Calculated properties

| formula | space group | system | theory | remark | result |
|---|---|---|---|---|---|
| zirconium(IV) sulfide | P3̄m1, No. 164 | 1T polytype, shearing of (0001) planes in the [21̄1̄0] direction, other stresses allowed to relax | optB88-vdW | the indices depend on the axes' setting, which may be turned 180° about c from the usual one | Cauchy shear stress at 1.4% shear strain 0.13 GPa; Cauchy shear stress at 3.5% shear strain 0.30 GPa; Cauchy shear stress at 7% shear strain 0.48 GPa; Cauchy shear stress at 8.8% shear strain 0.51 GPa; Cauchy shear stress at 10.5% shear strain 0.50 GPa; Cauchy shear stress at 14% shear strain 0.40 GPa |
| gas-phase reaction Zn(C2H5)2 → Zn(CH3CH) + C2H6 | - | - | PBE0-D3(BJ) | not checked against measurements | enthalpy of reaction at 298 K 241.1 kJ/mol; entropy of reaction at 298 K and 1 bar 155 J/(mol K) |
| tantalum metal | Im3̄m, No. 229 | substitutional Ge on the Ta site at the 1/2⟨111⟩ 71° mixed dislocation, dislocation with b = 1/2⟨111⟩ lying along ⟨111⟩ in the (110) slip plane, defect–image distance 8.5 Å along the line | RPBE on PBEsol geometries | the same calculation in r2SCAN missed its lab check | segregation energy to the dislocation, sign chosen so that positive means attraction 0.91 eV |
| clean GaN (101̄0) | - | reaction SiH2Cl2(g) → SiH2Cl* + Cl* (dissociative adsorption; SiH2Cl goes to the Ga atom and Cl to the N atom) at two top atoms that face each other across a trough (bare Ga and bare N), 1.32 nm² surface cell | rev-vdW-DF2//r²SCAN+rVV10 | not checked against measurements | precursor-state adsorption energy before reaction (negative = bound) -0.60 eV; reaction energy from separated reactants to product 1.09 eV |
| A-lanthana | - | C_O, total spin moment of 2 μB in the +2 charge state and 1 μB in the +1 charge state | HISS | one charge is never the lowest (negative U); the host also self-traps holes; such values missed their lab check | free-to-bound emission linewidth at 0 K (hole capture in charge state +1) 0.46 eV |
| Nb₂O₅ (amorphous) | - | reaction Nb-O + NH3 → Nb-NH2 + H-O of one molecule with one Nb-O bond, encounter complex at a reactive Nb–O bond of 1.86 Å, one chosen for a low product, attacked Nb bound to 5 O, leaving O bound to 2 Nb, angle 110° to the bond | r²SCAN+rVV10 | a learned potential made the glass; other bonds change too | Nb···O separation of the attacked centre and the leaving atom 1.86 Å; Nb(attacked)–N(molecule) distance 2.19 Å; separation between the incoming molecule's N and the transferred H 1.03 Å; d(O_leaving–H_transferred) 2.65 Å |
| amorphous In-Ga-Zn oxide (In:Ga:Zn = 1:4:1) | - | O atom (bonded to 1 In and 3 Ga at 1.84 to 2.61 Å), defect-free, quenched sample 6 | r²SCAN with semicore states | such values missed their lab check; a learned potential made the glass | ¹⁷O QCC (C_Q) 3.21 MHz |
| the aqueous equilibrium [Hf(OH)6]²⁻ + C4H6O5 ⇌ [Hf(C4H3O5)(OH)3]²⁻ + 3 H2O | - | ligand, in any protonation state: L-malate | r²SCAN-D4/SMD//B3LYP-D4 with 12 explicit outer waters | not checked against measurements, and ωB97M-V/SMD's mean absolute error on binding constants is 2.5 log units; a structure keeps a stray imaginary mode | common logarithm of the reaction equilibrium constant at 25 °C 12.2 |
| the second intermediate in the aqueous cleavage of the Si-O bond of Si(OH)3-OSi(CH3)3 (a cluster model of a silylated oxide or low-k film) by water | - | 3 further explicit waters, in pure water, associative path; at this point: adduct | B3LYP-D4/C-PCM | - | Si–O distance to the leaving group 1.977 Å |
| ordered inverse spinel zinc orthostannate | P4₁22, No. 91 | Arᵢ | HSE06 | the carriers may be the host's own; a lower state may be missing; a further charge may be stable; this method missed its lab check | lowest stable charge state q 0.00 e |
| aqueous conversion of [TaO(C7H4O3)(OH)2(H2O)]⁻ (distorted octahedral, singlet, ligand bound by 1 carboxyl O and 1 phenolic O) to [TaO(C7H4O3)(OH)2]⁻ (square pyramidal, singlet, ligand bound by 1 carboxyl O and 1 phenolic O) | - | balanced by liquid water; ligand, in any protonation state: salicylate | ωB97M-V/SMD//B3LYP-D4 with no outer waters | not checked against measurements | standard-state Gibbs free energy change (25 °C) 8.4 kJ/mol |
| gaseous InMe3 | - | name: trimethylindium (TMIn) | binary-encounter-Bethe (BEB) theory on G0W0 levels//ωB97X-D3(BJ) | not checked against measurements | total electron-impact ionization cross section Q_ion(70 eV) 14.7 Å²; total electron-impact ionization cross section Q_ion(100 eV) 14.3 Å²; total electron-impact ionization cross section Q_ion(200 eV) 11.4 Å²; total electron-impact ionization cross section Q_ion(500 eV) 6.76 Å²; total electron-impact ionization cross section Q_ion(1000 eV) 4.14 Å² |